Computed values

BaMgGaAl2 (Imm2)
functional: DFT (r2SCAN)
absorption cross section per unit volume of a small sphere in water from 400 to 700 nm: 13 μm²/μm³
absorption cross section per unit volume of a small sphere in water from 700 to 1350 nm: 5.5 μm²/μm³

LaPtAl (Pnma)
functional: DFT (r2SCAN)
absorption cross section per unit volume of a small sphere in water from 400 to 700 nm: 19 μm²/μm³
absorption cross section per unit volume of a small sphere in water from 700 to 1350 nm: 4.8 μm²/μm³

AgIn5 (Cmmm)
functional: DFT (r2SCAN)
absorption cross section per unit volume of a small sphere in water from 400 to 700 nm: 4.2 μm²/μm³
absorption cross section per unit volume of a small sphere in water from 700 to 1350 nm: 1.1 μm²/μm³

CaAuZn2Al (Imm2)
functional: DFT (r2SCAN)
absorption cross section per unit volume of a small sphere in water from 400 to 700 nm: 23 μm²/μm³
absorption cross section per unit volume of a small sphere in water from 700 to 1350 nm: 4.2 μm²/μm³

La3Ni2Zn9 (Immm)
functional: DFT (r2SCAN)
absorption cross section per unit volume of a small sphere in water from 400 to 700 nm: 18 μm²/μm³
absorption cross section per unit volume of a small sphere in water from 700 to 1350 nm: 4.8 μm²/μm³

Rh2TaGe (Cmcm)
functional: DFT (r2SCAN)
absorption cross section per unit volume of a small sphere in water from 400 to 700 nm: 8.7 μm²/μm³
absorption cross section per unit volume of a small sphere in water from 700 to 1350 nm: 4.5 μm²/μm³

Mg4Ir2B3 (C2/m)
functional: DFT (r2SCAN)
absorption cross section per unit volume of a small sphere in water from 400 to 700 nm: 17 μm²/μm³
absorption cross section per unit volume of a small sphere in water from 700 to 1350 nm: 11 μm²/μm³

CaPd2P2 (P4/nmm)
functional: DFT (r2SCAN)
absorption cross section per unit volume of a small sphere in water from 400 to 700 nm: 32 μm²/μm³
absorption cross section per unit volume of a small sphere in water from 700 to 1350 nm: 4.9 μm²/μm³

FeB-type LaCu
functional: DFT (r2SCAN)
absorption cross section per unit volume of a small sphere in water from 400 to 700 nm: 23 μm²/μm³
absorption cross section per unit volume of a small sphere in water from 700 to 1350 nm: 4.0 μm²/μm³

Y5AgZn2 (I4/mcm)
functional: DFT (r2SCAN)
absorption cross section per unit volume of a small sphere in water from 400 to 700 nm: 32 μm²/μm³
absorption cross section per unit volume of a small sphere in water from 700 to 1350 nm: 4.4 μm²/μm³

YSc2MgRh4 (R-3m)
functional: DFT (r2SCAN)
absorption cross section per unit volume of a small sphere in water from 400 to 700 nm: 22 μm²/μm³
absorption cross section per unit volume of a small sphere in water from 700 to 1350 nm: 4.9 μm²/μm³

SrCaNiSi (R3m)
functional: r²SCAN+rVV10
absorption cross section per unit volume of a small sphere in water from 400 to 700 nm: 44 μm²/μm³
absorption cross section per unit volume of a small sphere in water from 700 to 1350 nm: 7.6 μm²/μm³

Sc8As3PSe3 (R-3m)
functional: DFT (r2SCAN)
absorption cross section per unit volume of a small sphere in water from 400 to 700 nm: 13 μm²/μm³
absorption cross section per unit volume of a small sphere in water from 700 to 1350 nm: 14 μm²/μm³

Nb2W3Mo2 (R-3m)
functional: DFT (r2SCAN)
absorption cross section per unit volume of a small sphere in water from 400 to 700 nm: 11 μm²/μm³
absorption cross section per unit volume of a small sphere in water from 700 to 1350 nm: 4.0 μm²/μm³

C40 NbSi2 (P6422)
functional: DFT (r2SCAN)
absorption cross section per unit volume of a small sphere in water from 400 to 700 nm: 7.0 μm²/μm³
absorption cross section per unit volume of a small sphere in water from 700 to 1350 nm: 3.1 μm²/μm³

CuTi3S6 (R-3)
functional: DFT (r2SCAN)
absorption cross section per unit volume of a small sphere in water from 400 to 700 nm: 15 μm²/μm³
absorption cross section per unit volume of a small sphere in water from 700 to 1350 nm: 6.5 μm²/μm³